rev-vdW-DF2 predicts that Ru(OH)F<sub>4</sub>(ads) → RuOF<sub>4</sub>(ads) + H(ads) on the Ru(0001) surface (remark: this method puts whole depositions too far uphill) has a Δ<sub>r</sub>E for separately adsorbed species of -0.16 eV.